DFT results

Crystal & Space group & Case & Functional & Remark & Result & measured \\
\hline
KSrSb & P63/mmc & - & DFT (LDA) & - & volume 32.7 Å^3/atom & - \\
Ag3NbS2Se2 & Cmm2 & - & DFT-r2SCAN & doubtful & me* 1.26 mₑ & - \\
Li2Mg2InGaO6 & C2 & - & rev-vdW-DF2 & doubtful: it includes the strain energy of another functional's geometry & formation enthalpy -2.31 eV per atom & - \\
Al4RhNi & I422 & - & PET-OMat-S (machine-learned potential) & - & formation enthalpy -0.57 eV per atom & - \\
Mg2CoZn2Ag & C2/m & - & DFT-r2SCAN & - & mean distance d_avg of the 12 nearest atoms from the Ag site 2.778 angstrom & - \\
Hf2TiN3 & Immm & - & PBEsol+DMFT & - & largest screened d-shell local moment in the paramagnetic phase 0.172 μ_B; highest instantaneous on-site magnetic moment of the d electrons 1.468 μ_B; quasiparticle mass enhancement 1.169 & - \\
LaY3Sc4Sb4 & I4mm & - & DFT (LDA) & doubtful: it includes the strain energy of another functional's geometry & ΔH_mix relative to YScSb (P4/nmm) and LaScSb (P4/nmm) 17.05 meV per atom & - \\
LaHg3Al & I4mm & - & HSEsol & - & density of electronic states g(E) within roughly 0.2 eV on either side of the Fermi level 0.331 states/eV per atom & - \\
cadmium cyanamide & C2/m & - & GW (G0W0 from PBEsol) & - & calculated Eg 3.61 eV & - \\
SnSb3 & Pmm2 & - & r2SCAN+SOC & - & volume 30.5 Å^3/atom & - \\
V6WMo & Amm2 & - & MACE-MPA-0 (machine-learned potential) & - & volume 14.0 Å^3/atom & - \\
NbMo5 & Cmmm & on the lattice of VMo5 & DFT (LDA) & - & density of electronic states g(E) within roughly 0.2 eV on either side of the Fermi level 0.527 states/eV per atom & - \\
cesium azide & P4/mmm & - & DFT (LDA) & - & volume 20.3 Å^3/atom & - \\
Mo4MgGeC2 & P-6m2 & - & r2SCAN+SOC & - & density of electronic states g(E) within roughly 0.2 eV on either side of the Fermi level 0.473 states/eV per atom & - \\
Ca2AuZn2 & Immm & - & PET-OMat-S (machine-learned potential) & - & GH 17.90 GPa; Young's modulus E in the Hill approximation 47.45 GPa; Poisson's ratio (Voigt–Reuss–Hill average) 0.326; longitudinal acoustic velocity (polycrystalline average) 3.434 km/s; aggregate shear-wave velocity VS 1.746 km/s; θD from elastic constants 204.6 K & - \\
Mg3Zn4S5Se2 & R3m & +2.4% shear strain between [0001] and [11-20] & optB86b-vdW & - & calculated direct band gap 1.787 eV & - \\
ZrRuSe & F-43m & on the lattice of ZrRuTe & AM05 & - & calculated Eg 0.00 eV & - \\
CuAlSeS & Cm & - & DFT-r2SCAN & - & formation enthalpy -0.73 eV per atom & - \\
CsRb2Au3As2 & R-3m & - & DFT-r2SCAN & - & formation enthalpy -0.61 eV per atom & - \\
Hg2Mg2S3Se & Pmm2 & - & TM & - & me* 0.15 mₑ & - \\
CdTlAsSe & R3m & - & PBEsol0 & - & calculated Eg 0.56 eV & - \\
Mg2Sc6O & Fm-3m & - & DFT (LDA) & - & Poisson's ratio (Voigt–Reuss–Hill average) 0.238; longitudinal acoustic velocity (polycrystalline average) 6.439 km/s; aggregate shear-wave velocity VS 3.778 km/s; θD from elastic constants 463.7 K & - \\
Be2Zn3Se4Te & R3m & - & DFT-r2SCAN & - & me* 0.17 mₑ & - \\
wurtzite BeTe & P63mc & +1.5% biaxial strain in the (11-20) plane, other dimensions held & vdW-DF3-opt1 & - & calculated Eg 2.11 eV & unstrained BeTe (F-43m): band gap 2.8 eV \\